DFT results

formula	symmetry	system	method	remark	result
solid MgCl<sub>2</sub>	R-3m	etch reaction MgCl2(s) + 2 HNMe2(g) → Mg(NMe2)2(g) + 2 HCl(g)	r²SCAN+rVV10	-	overall reaction energy per removed atom 6.04 eV
amorphous Ta<sub>2</sub>O<sub>5</sub> with 4.7 OH/nm²	-	reaction MoCl5 → MoCl4* + Cl* at a full inhibitor layer of (dimethylamino)trimethylsilane (bound by SiMe3(NMe2) + H* → SiC3H9* + C2H7N; 3.9 per nm²), less one molecule per cell,, 1.27 nm² periodic slab model	r²SCAN+rVV10	not checked against measurements; a product has no bond to the surface, and might desorb; one patch of a glass that a learned potential made; the slab has a lower form	reaction energy from the separated reactants to the adsorbed products -1.15 eV
polar orthorhombic HfO<sub>2</sub> (space group Pca2₁)	-	biaxially strained (+2%) (101) film, monodomain state, direction 1 the long axis and direction 3 the polar axis, with P measured from fluorite	DFT-PBEsol	not checked against measurements	C11 329 GPa; C22 393 GPa; C33 379 GPa; C23 118 GPa; C13 93 GPa; C12 113 GPa
bond cleavage in isolated Ru(CO)(NH<sub>3</sub>)⁻ giving Ru(CO)⁻ + NH<sub>3</sub>	-	-	ωB97M-V//ωB97X-D3(BJ)	not checked against measurements	D(0 K) 0.85 eV
MoSi<sub>2</sub> (moly disilicide)	I4/mmm	fluorine interstitial	r²SCAN + defect scattering theory	not checked against measurements; only the initial slope, as a whole at.% may add far less; may not be converged with the cell's size	orientationally averaged specific residual resistivity (dilute limit) 29.3 μΩ cm per at.%; dρ_0,a/dc (c → 0) 35.2 μΩ cm per at.%; c-axis residual resistivity per atomic percent in the dilute limit 17.6 μΩ cm per at.%
reaction Ru(chd)(CO)3* + O* → Ru(CO)3* + cyclo[CH(O)CH2CH2CHCHCH]* on Ru(0001) precovered with 5.0 O per nm²	-	1.59 nm² cell, chd: 1,3-cyclohexadiene	RPBE//rev-vdW-DF2	the layer rearranges into a higher form than its reference, and a lower one may exist; only an estimate, as no saddle converged	reaction barrier referenced to the separately adsorbed reactants 3.16 eV
4H-SiC	P63mc	B on C's site next to interstitial O, 4H polytype, charge +2, spin 1/2, on the quasi-cubic site of C, about Cs symmetry, nucleus: C with 4 Si at 1.85 to 1.90 Å, 2.87 Å from the atom with the most spin, mean of 2 alike	hybrid DFT (HSE06)	-	principal ¹³C hyperfine coupling constant of smallest magnitude 0.12 MHz; ¹³C hyperfine tensor eigenvalue with the second-largest absolute value 0.43 MHz; largest-magnitude principal component of the carbon-13 HFC tensor 15.3 MHz; core contribution to A<sub>iso</sub>(¹³C) -5.27 MHz
SiC (polytype 3C, space group F-43m, dopant In, Si-site dopant occupancy 3.7%, concentration 1.8×10²¹ cm⁻³)	-	periodic dopants in the neutral charge state, lattice vectors of the r2SCAN-relaxed undoped host, spin-orbit effects omitted	HSE06 on r²SCAN geometries	not checked against measurements	calculated band gap E<sub>g</sub> of the undoped host 2.224 eV
zinc-blende ZnSe	F-43m	Ge on Zn's site	r²SCAN with HSE06 band edges	such peaks were too low in GaN	PL peak position for radiative hole capture by the 0 charge state 0.88 eV
single Al atom on unsupported pristine trigonal-prismatic (1H) monolayer WSe<sub>2</sub> at 2% equibiaxial tensile strain	-	at the transition state for crossing the sheet	r²SCAN+rVV10	the saddle is unconfirmed	d<sub>⊥</sub> from the sheet mid-plane 1.75 Å; electrons lost by Al according to Bader charge analysis 1.90 e; local magnetic moment on the Al atom from Hirshfeld partitioning 0.19 Bohr magnetons; total magnetic moment 1 Bohr magnetons; minimum Al–Se distance 2.23 Å; minimum Al–W distance 2.51 Å
amorphous SiO2 with 4.1 OH per nm²	-	N atom (in C7H11NZr; bonded to 2 C and Zr; accepting an H bond from O) of the adsorbed product of the step O-H* + O-Zr(C5H5)(NMe2)2* → (O)2Zr(C5H5)(NMe2)* + HNMe2 (earlier: ZrCp(NMe2)3 binds at O-H and loses NMe2 as HNMe2), coverage 0.69 per nm²	r²SCAN ΔSCF on r²SCAN+rVV10 geometries	its lab check passed, but had no case like this; one small patch, and a learned potential made the glass; the surface is metastable, as it has a lower form; the product may have lower forms	N 1s binding energy (referenced to the vacuum level of the adsorbate-free surface, calibrated to one measured line) 403.85 eV
gaseous W(CO)4(SMe2)⁺	-	doublet, cation of: tetracarbonyl(dimethyl sulfide)tungsten	ωB97X-D3(BJ)	-	highest Hirshfeld spin density on any one CO ligand 0.17; Hirshfeld spin population on the dimethyl sulfide ligand 0.02
Pt(MeCp)Me3 adsorbed on bare Ge(100), with buckled dimers (p(2×2))	-	coverage 0.78 per nm², reacted: split into PtC8H13 (on Ge) and CH3 (on Ge), 1 Pt-C bond opened	RPBE-D3//r²SCAN+rVV10	the same calculation in r2SCAN+rVV10 missed its lab check; other products may be lower	reactive adsorption energy E<sub>ads</sub> vs. gas-phase adsorbate (more negative = stronger binding) -2.30 eV
the gas-phase dissociative ionization e⁻ + ReMe3 → ReMe2 + CH3⁺ + 2 e⁻	-	-	CCSD(T)//ωB97X-D3(BJ)	not checked against measurements	thermochemical onset at 0 K 12.35 eV
Mo(HF)NF adsorbed on the Mo/N-terminated (001) surface of β-Mo<sub>2</sub>N	-	-	optB88-vdW//rev-vdW-DF2	the same calculation in rev-vdW-DF2 missed its lab check; some starts fell apart, so it may be short-lived	ΔE<sub>f</sub> [Mo(s), HF(g), NH<sub>3</sub>(g), H<sub>2</sub>(g) reference] -1.24 eV
bare NiSi(010), in the setting Pnma, whose b is the shortest axis	-	C atom (bonded to H and 2 C, and to Ni of the surface; one of 2 alike) of intact adsorbed MgCp2, coverage 0.89 per nm²	r²SCAN on r²SCAN+rVV10 geometries	the thin slab distorts; the surface is metastable, as it has a lower form; partly dissociated, with a bond stretched by over 18%; at best metastable, as a reacted form is lower	Q<sub>Bader</sub> of C (ground state) -0.07 e; C Bader charge (core-hole state, incl. hole charge) -1.24 e; Bader electrons gained by the adsorbate upon core-hole creation (overestimates the charge transfer) 0.75; full span of initial-state C 1s XPS shifts within the set of like atoms (highest − lowest) 0.19 eV
HNMe2 adsorbed on Si0.5Ge0.5(100)-(2×1), with one H on each dimer atom	-	not dissociated, surface concentration 0.82E14 cm-2	r²SCAN+rVV10	one random arrangement of the alloy	surface deformation energy 0.01 eV; deformation energy of the adsorbate 0.00 eV; adsorbate-surface interaction energy E<sub>int</sub> at the adsorbed geometry -0.34 eV; nonlocal vdW term of the adsorption energy -0.17 eV
anatase TiO<sub>2</sub>:La,W (2 La and 1 W at Ti sites, 8-formula-unit cell)	-	energetically preferred among sampled configurations, mechanically free, P1 structure	r²SCAN+rVV10	not checked against measurements; the anatase cell is probably only metastable; the anatase cell is partly reconstructed	⟨Ti–X⟩ bond length 1.923 Å; ECoN(Ti) 5.2; ⟨La–X⟩ bond length 2.426 Å; ECoN(La) 6.5; ⟨W–X⟩ bond length 1.848 Å; ECoN(W) 4.9
aqueous scission of the silicon–oxygen bond in Si(OSiH<sub>3</sub>)<sub>2</sub>(OCH<sub>3</sub>)-OSiH<sub>3</sub> (a molecular model for SiO<sub>2</sub>) by HF in the presence of H<sub>3</sub>O⁺	-	reactants plus 3 explicit H2O, preformed etchant complex conc. 1 M, associative mechanism	r²SCAN-D4/SMD//B3LYP-D4	this method missed its lab check	G(product complex) − G(separated reactants) at 25 °C 23.4 kJ mol⁻¹
Σ49 (9-14)[11-2] symmetric tilt grain boundary in bcc Nb	-	-	DFT (r2SCAN)	not checked against measurements; a lower structure may exist; may depend on the cell's size	work of decohesion to relaxed, pristine free surfaces 3.57 J m-2
AlMe3 adsorbed on Si(100)-(2×1), with one NH2 and one H on each dimer, and every NH2 on the same side of the row	-	not dissociated, surface concentration 0.85E14 cm-2	RPBE-D3//r²SCAN+rVV10	not checked against measurements; counts from the monomer, though the vapour can be largely dimers	E<sub>slab</sub>+ads − E<sub>slab</sub> − E<sub>ads</sub>,free -1.19 eV
CO on clean Mo(110)	-	not dissociated, surface concentration 0.89E14 cm-2	vdW-DF2	-	shortest C-Mo bond length between adsorbate and surface 2.04 Å
SiH4 adsorbed on bare α-Al2O3(1-102)	-	coverage 0.82 per nm², intact	ωB97M-V//r²SCAN+rVV10	not checked against measurements	E<sub>slab</sub>+ads − E<sub>slab</sub> − E<sub>ads</sub>,free -0.81 eV
a regular Hf-O bond near the interface of amorphous HfO2 on amorphous InGaZn4O7	-	0.9 Å into the amorphous HfO2 from interface 1, total charge 0, reaction: Hf-O + H2 → Hf-H + H-O	r²SCAN+rVV10	one path at one site in one model; an end point may not be fully relaxed; the path dips below its start; not checked against measurements	reaction energy, ΔE -0.04 eV
indium gallium oxide (amorphous, 1 In per 2 Ga)	-	In atom (bonded to 5 O at 2.07 to 2.25 Å), defect-free, melt-quenched sample 2	r²SCAN with semicore states	such values missed their lab check, which had only other elements; a learned potential made the glass	¹¹⁵In C_Q -295 MHz
pristine TiN(100)	-	reaction [C2H3O2]* + Ru(tmm)(CO)3 → [C2H3O2]Ru(tmm)(CO)2* + CO (Ru(tmm)(CO)3 = tricarbonyl(trimethylenemethane)ruthenium) at a full inhibitor layer of acetic acid (bound by AcOH → C2H3O2* + ½ H2; 5.6 per nm²), 1.78 nm² periodic slab model	rev-vdW-DF2//r²SCAN+rVV10	not checked against measurements; from a constrained structure, not a true saddle	energy of the transition state with respect to the separated reactants 3.95 eV; ΔE‡ (from the adsorbed state) 4.34 eV
gas-phase dissociative ionization e⁻ + Zr(NH2)2(NMe2) → Zr(NH2)2⁺ + NMe2 + 2 e⁻	-	-	PBE0-D3(BJ)//ωB97X-D3(BJ)	not checked against measurements	thermochemical onset at 0 K 9.87 eV
the aqueous cleavage of the Ga-P bond of Ga(OH)2(H2O)-PH2 (a cluster model of GaP) by HF	-	3 further explicit waters, etchant at 1 mol/L, a path on which the metal first binds the new group	ωB97M-V/SMD//B3LYP-D4	this method missed its lab check; in ωB97M-V/SMD it lies below a neighboring minimum, so is no barrier from that side; includes the metal's uptake of water; the metal may hold too few waters	ΔG‡ for Ga-P bond cleavage via TS3 measured from the separated reactants at 25 °C -18.6 kJ mol⁻¹
clean W(110)	-	reaction Mo(CO)6 → Mo(CO)5* + CO* at a full inhibitor layer of benzotriazole (bound by benzotriazole → C6H5N3*; 2.0 per nm²), less one molecule per cell,, 1.48 nm² periodic slab model	r²SCAN+rVV10	not checked against measurements; other bonds change too	reaction energy from the separated reactants to the adsorbed products -5.67 eV
InAl<sub>7</sub>N<sub>8</sub>	Cm	hafnium at the aluminum position, chemically ordered alloy, 4b site, 4 N neighbors, mean bond length 1.89 Å	DD-RSH-CAM	a lower state may be missing; this method missed its lab check on levels	300 K emission peak width (FWHM) for capture of a VBM hole by the 0 charge state 0.66 eV
CaPtCd	Pnma	r2SCAN cell and atomic positions, with c > a > b	LAK + Boltzmann transport with a constant mean free path	the same calculation in r2SCAN missed its lab check	1/(e·abs(mean R<sub>H</sub>)) at 295 K 4.02 ×10²² cm⁻³; Hall-effect mobility at 295 K per nm of carrier mean free path 0.875 cm²/Vs
free-standing wurtzite (P6_3mc) AlN(0001) slab with 6 cation layers	-	2×2 supercell, 4 OH⁻ adsorbed on the positive surface and as many H⁺ on the negative surface per 33 Å² cell	LDA on r²SCAN+rVV10 geometries	not checked against measurements; unsure, as the film's gap is nearly or fully closed in r2SCAN+rVV10; includes the effect of the field from its faces' net charge	surface excess energy per unit area relative to the parent crystal and gaseous H<sub>2</sub>O at 0 K, averaged over both sides -0.478 J m-2; 0 K formation energy E<sub>form</sub> relative to wurtzite bulk (P63mc) and H<sub>2</sub>O(g) -82.9 meV per cation; ΔE per surface charge pair added by H<sub>2</sub>O uptake, vs. the bare slab (negative if favorable) -4.356 eV